Calculated properties

crystal	system	functional	remark	result
pristine anatase TiO2(101)	ordered monolayer of the sulfonic acid C6H6O3S (R-SO3H → RSO3* + H*, R = phenyl, H* on a surface anion), molecular coverage 3.45 nm⁻², 2 per periodic cell	optB88-vdW on rev-vdW-DF2 geometries	not checked against measurements	ΔE_rxn per molecule (vs uncoated surface + gas, negative if favourable) -2.21 eV
Au substituting for Si at the Σ19 (331)[1-10] symmetric tilt grain boundary in diamond-cubic Si	substituting on the most compressed Si site, charge 0, one solute atom per 0.97 nm²	r2SCAN	not checked against measurements	E_seg relative to a substitutional site in bulk Si (negative if bound) 0.00 eV